Simulation summary

According to LDA, cubic PdZn3N [Pm-3m] has a formation energy of 0.08 eV/atom.